First-principles data

| formula | system | method | remark | thermochemical threshold energy at 0 K [eV] |
|---|---|---|---|---|
| the gas-phase dissociative electron attachment e⁻ + SiClBr → SiBr + Cl⁻ | - | PBE0-D3(BJ)//ωB97X-D3(BJ) | not checked against measurements | 0.83 |
| Cl⁻ production by DEA to gas-phase ScCl2Br with ScClBr as the neutral fragment | - | CCSD(T)//ωB97X-D3(BJ) | not checked against measurements | 1.88 |
| gas-phase dissociative electron attachment e⁻ + YH(OMe)2 → YH(OMe) + OCH3⁻ | - | ωB97M-V//ωB97X-D3(BJ) | not checked against measurements | 3.49 |
| TaCl⁻ + Br dissociation channel of electron attachment to an isolated TaClBr molecule | - | PBE0-D3(BJ)//ωB97X-D3(BJ) | not checked against measurements; includes a large, rough spin-orbit shift; a ground state's spin is unsure | 3.39 |
| the gas-phase dissociative ionization e⁻ + SbHBr → SbBr + H⁺ + 2 e⁻ | - | B2GP-PLYP-D3(BJ)//ωB97X-D3(BJ) | not checked against measurements | 15.99 |
| Cl⁻ production by DEA to gas-phase VOCl2 with VOCl as the neutral fragment | - | r2SCAN-D4//ωB97X-D3(BJ) | not checked against measurements | 0.96 |
| process e⁻ + ZrCl(OH)2 → ZrCl(OH) + OH⁻ (dissociative attachment, gas phase) | - | PBE0-D3(BJ)//ωB97X-D3(BJ) | not checked against measurements; a ground state's spin is unsure | 3.96 |
| the gas-phase dissociative ionization e⁻ + GeF2Cl → GeF2 + Cl⁺ + 2 e⁻ | - | ωB97M-V//ωB97X-D3(BJ) | not checked against measurements | 14.54 |
| gas-phase dissociative ionization e⁻ + AlMe(PH3) → AlMe + PH3⁺ + 2 e⁻ | - | r2SCAN-D4//ωB97X-D3(BJ) | not checked against measurements | 9.82 |
| gas-phase reaction e + HfOF → HfF + O⁺ + 2e | - | r2SCAN-D4//ωB97X-D3(BJ) | not checked against measurements | 21.34 |
| gas-phase DEA pathway of SbO(OH) with SbO⁻ as the ionic fragment and OH as the neutral fragment | - | PBE0-D3(BJ)//ωB97X-D3(BJ) | not checked against measurements | 1.98 |
| gas-phase dissociative ionization e⁻ + GaCl2(OPh) → GaCl2 + OPh⁺ + 2 e⁻ | - | r2SCAN-D4//ωB97X-D3(BJ) | not checked against measurements | 11.47 |
| the gas-phase dissociative ionization e⁻ + C2F5Br → CF3CFBr + F⁺ + 2 e⁻ | parent molecule: bromopentafluoroethane | PBE0-D3(BJ)//ωB97X-D3(BJ) | - | 22.20 |
| gas-phase dissociative ionization e⁻ + SbH2(OiPr) → SbH(OiPr) + H⁺ + 2 e⁻ | - | CCSD(T)//ωB97X-D3(BJ) | not checked against measurements | 16.32 |
| the gas-phase dissociative ionization e⁻ + Ni(NH2)2 → Ni(NH2) + NH2⁺ + 2 e⁻ | - | CCSD(T)//ωB97X-D3(BJ) | not checked against measurements; spin-contaminated | 14.50 |
| O⁻ production by DEA to gas-phase TaOBr with TaBr as the neutral fragment | - | CCSD(T)//ωB97X-D3(BJ) | not checked against measurements; a ground state's spin is unsure | 6.55 |
| gas-phase ion-pair formation e⁻ + SiMe3(NHMe) → SiMe2(NHMe)⁺ + CH3⁻ + e⁻ | - | PBE0-D3(BJ)//ωB97X-D3(BJ) | not checked against measurements | 9.36 |
| gas-phase ion-pair formation e⁻ + ScH(OMe)2 → Sc(OMe)2⁺ + H⁻ + e⁻ | - | PBE0-D3(BJ)//ωB97X-D3(BJ) | not checked against measurements | 8.03 |
| gas-phase dissociative electron attachment e⁻ + ScCp2 → ScCp⁻ + Cp | - | PBE0-D3(BJ)//ωB97X-D3(BJ) | not checked against measurements | 3.87 |
| H⁻ production by DEA to gas-phase SbH2Cl with SbHCl as the neutral fragment | - | PBE0-D3(BJ)//ωB97X-D3(BJ) | not checked against measurements | 2.02 |
| gas-phase dissociative ionization e⁻ + GeMeBr2 → GeMeBr⁺ + Br + 2 e⁻ | - | CCSD(T)//ωB97X-D3(BJ) | not checked against measurements | 10.71 |
| gas-phase ion-pair formation e⁻ + TiCpMe → TiMe⁺ + Cp⁻ + e⁻ | - | B2GP-PLYP-D3(BJ)//ωB97X-D3(BJ) | not checked against measurements | 8.93 |
| gas-phase reaction e + Hf(SiH3)Cl3 → Hf(SiH3)Cl2 + Cl⁺ + 2e | - | B2GP-PLYP-D3(BJ)//ωB97X-D3(BJ) | not checked against measurements | 18.35 |
| the gas-phase dissociative electron attachment e⁻ + ScI2(OH) → ScI(OH)⁻ + I | - | CCSD(T)//ωB97X-D3(BJ) | not checked against measurements | 2.56 |